According to DFT (r2SCAN), Ta3TiSi8 [C222] has a mean bond length at the Ta site for 10-fold coordination of 2.705 Å.